wolframite-type ScNbO4 [P2/c], neutral O vacancy, site 4g at 0.28 0.39 0.06, O-rich | DFT (r2SCAN) | formation energy before relaxation: 6.29 eV | Δμ_tot: 0.0 μ_B
ScCr6Ge6 [Amm2], neutral Ge vacancy, site 4e at 0.5 0.16 0.51, Ge-rich | DFT (r2SCAN) | formation energy before relaxation: 2.17 eV | Δμ_tot: 1 μ_B
magnesium selenite (MgSeO3) [Pnma, orthorhombic], neutral Mg monovacancy (V_Mg), Mg-rich | DFT (r2SCAN) | formation energy before relaxation: 9.79 eV | Δμ_tot: 2 μ_B
ZnY2S4 [Pnma, orthorhombic], neutral Y monovacancy (V_Y), site 4c at 0.23 0.25 0.49, Y-rich | DFT (r2SCAN) | formation energy before relaxation: 10.93 eV | Δμ_tot: 1 μ_B
pyrite-type copper diselenide, neutral Se monovacancy (V_Se), Se-rich | DFT (r2SCAN) | formation energy before relaxation: 1.31 eV | Δμ_tot: 0.0 μ_B
MgSiAsP [Cc], neutral P vacancy, P-rich | DFT (r2SCAN) | formation energy before relaxation: 3.55 eV | Δμ_tot: 1 μ_B
C14 MgCo2 [P63/mmc], neutral Co vacancy, site 2a at 0 0 0, Co-rich | DFT (r2SCAN) | formation energy before relaxation: 1.36 eV | Δμ_tot: -1.6 μ_B
AlCoMn2 [F-43m, cubic], neutral Mn monovacancy (V_Mn), site 4a at 0 0 0, Mn-rich | DFT (r2SCAN) | formation energy before relaxation: 2.03 eV | Δμ_tot: -0.6 μ_B
GaSr2SbO6 [I4/m, tetragonal], neutral O monovacancy (V_O), site 8h at 0.22 0.28 0, O-rich | DFT (r2SCAN) | formation energy before relaxation: 4.73 eV | Δμ_tot: 0.0 μ_B
alumotantite (aluminium tantalate), neutral O monovacancy (V_O), site 8d at 0.23 0.19 0.08, O-rich | DFT (r2SCAN) | formation energy before relaxation: 7.08 eV | Δμ_tot: 0.0 μ_B
CuBaF6 [R-3m, rhombohedral], neutral Cu monovacancy (V_Cu), Cu-rich | DFT (r2SCAN) (remark: Another defect let the crystal relax to a form that is 7 meV per atom lower, so the crystal may be unstable, though in a metal so small a gain may come from the sampling of k-points) | formation energy before relaxation: 10.45 eV | Δμ_tot: 6.4 μ_B
Ag3Ga2AlSe6 [I-4], neutral Se vacancy, site 8g at 0.22 0.25 0.79, Se-rich | DFT (r2SCAN) | formation energy before relaxation: 3.63 eV | Δμ_tot: 0.0 μ_B
α-moly disilicide, neutral Mo monovacancy (V_Mo), Mo-rich | DFT (r2SCAN) | formation energy before relaxation: 4.10 eV | Δμ_tot: 0.0 μ_B
Sr8Cu3In4N5 [Immm], neutral In vacancy, site 4g at 0 0.35 0, In-rich | DFT (r2SCAN) | formation energy before relaxation: 1.03 eV | Δμ_tot: 0.0 μ_B
InTeO3F [P2_1/c, monoclinic], neutral In monovacancy (V_In), In-rich | r2SCAN+rVV10 | formation energy before relaxation: 10.86 eV | Δμ_tot: 1 μ_B
CoFeRh4S8 [F-43m], neutral S vacancy, site 16e at 0.39 0.39 0.39, S-rich | DFT (r2SCAN) | formation energy before relaxation: 3.07 eV | Δμ_tot: 0.0 μ_B